First-principles data

- Bi2Ag3Rb3 [R-3m, no. 166]: r²SCAN+rVV10 density 6.13 g/cm³, energy above competing phases 9 meV/atom, cohesive energy 2.44 eV/atom
- thortveitite-type V2Mn2O7: r²SCAN+U shear modulus 34 GPa, Young's modulus 92 GPa